tetragonal In<sub>2</sub>STe<sub>2</sub> (I4<sub>1</sub>md) | hybrid DFT (HSE06) | volume 41 Å³/atom
hexagonal SrZn<sub>2</sub>Ga<sub>3</sub> (P6/mmm) | PET-OMat-S (machine-learned potential) | shear modulus (Hill average) 21.63 GPa | Young's modulus (Hill average) 56.23 GPa | elastic constant C11 78.82 GPa | elastic constant C12 27.75 GPa | elastic constant C13 28.01 GPa | elastic constant C33 98.57 GPa
rhombohedral PdHgF<sub>6</sub> (R-3) | PBEsol+U | electron effective mass 3.05 m_e
orthorhombic Ta<sub>2</sub>MoO<sub>8</sub> (Cmm2) | HSE12 | calculated smallest direct gap 3.159 eV